[kinetic Monte Carlo on BEEF-vdW (Quantum ESPRESSO)] oxygen on Al(111), after 300 L of O2 at 600 K: Θ(O) = 1 ML
[kinetic Monte Carlo on the mean of r²SCAN and BEEF-vdW] oxygen on a monolayer of Pd on Au(111), after 300 L of O2 at 600 K: Θ(O) = 0.23 ML
[kinetic Monte Carlo on PET-MAD (a learned potential)] oxygen on Pt(111) at +2% strain, after 10 L of O2 at 450 K: Θ(O) = 0.58 ML
[kinetic Monte Carlo on r²SCAN (VASP)] O/Rh(111) system after a total O₂ exposure of 30 L at T = 300 K: Θ(O) = 0.33 ML
[kinetic Monte Carlo on the mean of r²SCAN and BEEF-vdW] O/Ru(0001) system after a total O₂ exposure of 1 L at T = 200 K: Θ(O) = 0.28 ML
[kinetic Monte Carlo on r²SCAN (VASP)] oxygen on Ru_ML/Pt(111) exposed to 30 L O₂ at 400 K: Θ(O) = 0.46 ML
[kinetic Monte Carlo on the mean of r²SCAN and BEEF-vdW] oxygen on Mo(110), after 3 L of O2 at 350 K: Θ(O) = 0.30 ML
[kinetic Monte Carlo on BEEF-vdW (VASP)] O/Zr(0001) system after a total O₂ exposure of 1 L at T = 600 K: Θ(O) = 0.15 ML
[kinetic Monte Carlo on r²SCAN (our DFT code, hop ceiling: 10, runs: 64)] oxygen on W(110), after 100 L of O2 at 300 K: Θ(O) = 0.77 ML
[kinetic Monte Carlo on PET-MAD (a learned potential)] O/V(110) system after a total O₂ exposure of 1 L at T = 250 K: Θ(O) = 0.33 ML
[kinetic Monte Carlo on the mean of r²SCAN and BEEF-vdW] oxygen on Mo_ML/W(110) exposed to 30 L O₂ at 400 K: Θ(O) = 0.79 ML
[kinetic Monte Carlo on BEEF-vdW (Quantum ESPRESSO)] O/Ir(111) system after a total O₂ exposure of 10 L at T = 450 K: Θ(O) = 0.48 ML
[kinetic Monte Carlo on r²SCAN (VASP)] oxygen on Co(0001), after 10 L of O2 at 300 K: Θ(O) = 0.24 ML
[kinetic Monte Carlo on PET-MAD (a learned potential)] oxygen on Rh_ML/Ru(0001) exposed to 30 L O₂ at 200 K: Θ(O) = 0.71 ML
[kinetic Monte Carlo on BEEF-vdW (VASP)] O/Re(0001) system after a total O₂ exposure of 100 L at T = 350 K: Θ(O) = 0.75 ML
[kinetic Monte Carlo on PET-MAD (a learned potential)] O/Au(111) system after a total O₂ exposure of 300 L at T = 600 K: Θ(O) = 0.012 ML